Simulation summary

r2SCAN+rVV10 gives Bi<sub>2</sub>Cu<sub>2</sub>O<sub>5</sub> (space group No. 27) a largest atomic moment of 0.57 μB, a magnetisation of 0.00 T and a lead of parallel spins over the best other order of -72 meV per magnetic atom. r2SCAN+rVV10 gives Ni<sub>3</sub>RuSb<sub>3</sub> (space group No. 63) (remark: the magnetic order is undecided) a largest atomic moment of 0.33 μB, a magnetisation of 0.06 T, a size of the spin polarisation at Fermi level of 10 % and a lead of parallel spins over the best other order of 0.0 meV per magnetic atom. DFT-PBEsol gives TiMnRuAl (space group No. 216) a largest atomic moment of 1.96 μB, a magnetisation of 0.42 T, a size of the spin polarisation at Fermi level of 94 % and a lead of parallel spins over the best other order of 15 meV per magnetic atom. DFT-r2SCAN predicts that α-MnMoO4 (space group C2/m) has a largest atomic moment of 4.07 μB, a magnetisation of 0.00 T and a lead of parallel spins over the best other order of -13 meV per magnetic atom. r2SCAN+U gives AlVSiBO<sub>6</sub> (space group No. 5) a largest atomic moment of 2.29 μB, a magnetisation of 0.00 T and a lead of parallel spins over the best other order of -6.5 meV per magnetic atom. DFT-r2SCAN predicts that Ca<sub>2</sub>Fe<sub>2</sub>TaN<sub>5</sub> (space group No. 58) has a largest atomic moment of 2.90 μB, a magnetisation of 0.00 T and a lead of parallel spins over the best other order of -616 meV per magnetic atom. r2SCAN+U predicts that Ni<sub>2</sub>Ga<sub>2</sub>O<sub>5</sub> (space group No. 12) has a largest atomic moment of 1.66 μB, a magnetisation of 0.00 T and a lead of parallel spins over the best other order of -73 meV per magnetic atom. r2SCAN+U predicts that CaNiScO<sub>4</sub> (space group No. 15) (remark: the magnetic order is undecided) has a largest atomic moment of 0.86 μB, a magnetisation of 0.00 T and a lead of parallel spins over the best other order of 0.0 meV per magnetic atom. r2SCAN+rVV10 predicts that Zn<sub>2</sub>CrS<sub>4</sub> (space group No. 8) (remark: the magnetic order is undecided) has a largest atomic moment of 2.79 μB, a magnetisation of 0.26 T, a size of the spin polarisation at Fermi level of 100 % and a lead of parallel spins over the best other order of 0.0 meV per magnetic atom. r2SCAN+rVV10 gives VMoS<sub>4</sub>F (space group No. 1) (remark: the magnetic order is undecided) a largest atomic moment of 1.95 μB, a magnetisation of 0.09 T and a size of the spin polarisation at Fermi level of 20 %. DFT-r2SCAN predicts that MnCoB<sub>3</sub> (space group No. 63) has a largest atomic moment of 2.59 μB, a magnetisation of 0.00 T, a size of the spin polarisation at Fermi level of 0.00 % and a lead of parallel spins over the best other order of -94 meV per magnetic atom. r2SCAN+U gives MnO(OH)·H<sub>2</sub>O (space group No. 1) (remark: the magnetic order is undecided) a largest atomic moment of 3.35 μB and a magnetisation of 0.28 T. r2SCAN+U predicts that olivine manganese orthogermanate has a largest atomic moment of 4.26 μB, a magnetisation of 0.00 T and a lead of parallel spins over the best other order of -21 meV per magnetic atom. r2SCAN+rVV10 predicts that Co5Al2Te3 (space group P4/mmm) (remark: the magnetic order is undecided) has a largest atomic moment of 2.06 μB, a magnetisation of 0.00 T, a size of the spin polarisation at Fermi level of 0.00 % and a lead of parallel spins over the best other order of -1 meV per magnetic atom. r2SCAN+U+rVV10 predicts that CoSn<sub>2</sub>O<sub>2</sub>F<sub>3</sub> (space group No. 14) has a largest atomic moment of 2.64 μB, a magnetisation of 0.00 T and a lead of parallel spins over the best other order of -12 meV per magnetic atom. DFT-r2SCAN gives Fe3Pt5 (space group Ibam) a largest atomic moment of 3.41 μB, a magnetisation of 1.19 T, a size of the spin polarisation at Fermi level of 46 % and a lead of parallel spins over the best other order of 83 meV per magnetic atom. r2SCAN+U+rVV10 predicts that SrFeO(BO<sub>3</sub>) (space group No. 62) has a largest atomic moment of 3.86 μB, a magnetisation of 0.00 T and a lead of parallel spins over the best other order of -68.7 meV per magnetic atom. r2SCAN+rVV10 gives Cs<sub>2</sub>MnVSe<sub>4</sub> (space group No. 93) (remark: the magnetic order is undecided) a largest atomic moment of 4.10 μB, a magnetisation of 0.00 T and a lead of parallel spins over the best other order of 0.0 meV per magnetic atom. DFT-r2SCAN predicts that FeNiAs (space group P4/nmm) has a largest atomic moment of 2.75 μB, a magnetisation of 0.81 T, a size of the spin polarisation at Fermi level of 23 % and a lead of parallel spins over the best other order of 8 meV per magnetic atom. DFT-r2SCAN predicts that YInN2 (space group R3m) (remark: the magnetic order is undecided) has a largest atomic moment of 0.13 μB, a magnetisation of 0.01 T and a size of the spin polarisation at Fermi level of 87 %. r2SCAN+rVV10 gives Zn2Nb2Se5 (space group P1) a largest atomic moment of 0.68 μB, a magnetisation of 0.00 T and a size of the spin polarisation at Fermi level of 0.00 %. r2SCAN+rVV10 predicts that Cr<sub>2</sub>InAs<sub>3</sub> (space group No. 187) has a largest atomic moment of 3.03 μB, a magnetisation of 0.00 T, a size of the spin polarisation at Fermi level of 0.00 % and a lead of parallel spins over the best other order of -94 meV per magnetic atom. DFT-r2SCAN gives Li<sub>2</sub>CaNiS<sub>3</sub> (space group No. 160) (remark: the magnetic order is undecided) a largest atomic moment of 1.49 μB, a magnetisation of 0.20 T and a lead of parallel spins over the best other order of 0.0 meV per magnetic atom. r2SCAN+rVV10 predicts that RuV2O7 (space group Cmmm) has a largest atomic moment of 0.43 μB, a magnetisation of 0.00 T and a lead of parallel spins over the best other order of -37.8 meV per magnetic atom.